Simulation summary

[HSE06@PBE] SnSi6Ge7 in R3 (remark: doubtful: the k-points may have missed a band edge, or a crossing of bands): calculated largest gap near E_F = 1.130 eV, calculated HOMO-LUMO energy gap ΔE_HL = 1.130 eV
[PBE] C2SiW in P3m1, no. 156, Bi(Si) (site 1 of 2), 1 out of 8: density of electronic states g(E) within roughly 0.4 eV on either side of the Fermi level = 0.303 states/eV per atom
[MACE-MPA-0 (machine-learned potential)] Zr10Al3Sb3 in P-62m, Ga substituting for Al, 1 in 6: substitutional energy = -0.39 eV
[LDA] AsGa3N2(110) surface in Cmc21, no. 36, 10.3 Å thick film: surface energy per unit area = 1.05 J/m^2
[PBE+D3(BJ)] ordered AlTe0.5Se0.5, As(Te) (site 3 of 3) in a sheet, x_As = 11.1%: E_vac − E_CBM = 4.88 eV
[PBE] Ag2Au2Bi3K8Sb in Cm, no. 8: average distance from Sb to its 2 nearest neighbors = 2.711 Å, average distance from Bi to its 2 nearest neighbors = 2.795 Å
[HSE06@PBE] ordered In0.5Al0.5P0.5As0.5 in P3m1, no. 156, Ga(Al) (site 1 of 3), 1 out of 9: calculated largest gap near E_F = 1.406 eV, calculated HOMO-LUMO energy gap ΔE_HL = 1.406 eV
[PBE+D3(BJ)] ordered MoS0.5Se1.5 in P3m1, no. 156, W(Mo) (next to 6 Se), 1 out of 8: lattice constant a = 3.245 Å, unit-cell edge length c = 12.56 Å, mean dopant-site bond length (CN = 6) = 2.525 Å, relative change in volume per atom = 0.089 %
[optB88-vdW] C54 TiGe2 in Fddd (remark: doubtful: it includes the strain energy of another functional's geometry): heat of formation = -0.29 eV/atom
[PBEsol] FeMnNi3Pd3 in P-4m2, no. 115: density of electronic states g(E) within roughly 0.4 eV on either side of the Fermi level = 0.744 states/eV per atom, spin polarisation near the Fermi level = -31.68 %, highest spin magnetic moment among all atomic sites = 3.667 Bohr magnetons
[revPBE+D3(BJ)] 2H-tin disulfide, two-dimensional structure, 2 ML: energy of cleavage = 0.58 J/m^2
[PET-OMAD-S (machine-learned potential)] BiCs5Sb2Sr2 in I4mm, no. 107: heat of formation = -0.59 eV/atom